Computed values

At the WC level, Sr2CaSe3 (space group P-3m1) shows an average electron effective mass of 0.39 mₑ.

At the PET-MAD-S 1.6 (machine-learned potential) level, Hf3Ti2In (space group Cmmm) (P = 3 GPa) shows a lowest optical phonon frequency at Γ (imaginary shown as negative) of 102.9 cm⁻¹.

At the r²SCAN+D3(BJ) level, Na2PdH6 (space group Fm-3m) shows a harmonic mean of the directional hole effective masses of 0.955 mₑ.

At the PET-OMat-S (machine-learned potential) level, scheelite-type BaWO4 (space group I41/a) (at 3 GPa) shows an average volume per atom of 16.8 Å3/atom.

At the r2SCAN level, GaAl2N3 (space group Imm2) (ε_biax = +1% in the (001) plane) shows a lowest optical phonon frequency at Γ (imaginary shown as negative) of 222.8 cm⁻¹, a lattice thermal conductivity at 300 K, averaged over x, y and z of 108.4 W m-1 K-1 and an average lattice thermal conductivity of the isotopically pure crystal at 300 K of 113.6 W m-1 K-1.

At the PBEsol level, Zn4S3Se (space group I4/mmm) shows a mean density of states in a window of roughly ±0.2 eV centred on EF of 0.265 states/eV per atom.

According to PBEsol, Na3Sr3AsSb2 (space group P-62m) (P = 1.5 GPa) (remark: doubtful) has an average electronic part of the relative permittivity of 9.306 and a directionally averaged long-wavelength refractive index of 3.050.

At the LDA level, MgTl2SiSe4 (space group I-42m) (ε_biax = +1% in the (001) plane) shows an energy relative to the unstrained structure of 0.952 meV/atom and an average in-plane stress (tensile positive) of 0.632 GPa.

According to r2SCAN, Sc3Te2Se (space group P-3m1) (remark: without LO-TO splitting) has an ω_max(Γ) of 235 cm⁻¹.

At the HISS level, magnesium gallium selenide (MgGa2Se4) (space group P-42m) shows an average electron effective mass of 0.19 mₑ.

At the Tersoff (force field) level, Ge3Si5 (space group P-4m2) (ε_biax = +2.4% in the (110) plane) shows an energy relative to the unstrained structure of 10.84 meV/atom and an average in-plane stress (tensile positive) of 3.370 GPa.

At the r2SCAN level, GaAl3AsSb3 (space group P3m1) (+2.4% axial strain in the [0001] direction) shows an energy relative to the unstrained structure of 5.700 meV/atom and a tension-positive uniaxial stress of 2.719 GPa.

According to r2SCAN, Ba2Sr3CaO6 (space group C2/m) (remark: doubtful: the cell and its end members may not have kept one structure) has an excess enthalpy over a mechanical mixture of P4/mmm SrCaO2 and P4/mmm BaSrO2 of 2.098 meV/atom.

At the MACE-MPA-0 (machine-learned potential) level, AcLuS3 (space group Cmcm) shows an average volume per atom of 24.6 Å3/atom.

According to MS1, BaPd2Sn (space group C2/m) has a mean density of states in a window of roughly ±0.4 eV centred on EF of 0.540 states/eV per atom.

According to PBEsol, Ti5VCN5 (space group P3m1) has an average volume per atom of 9.2 Å3/atom.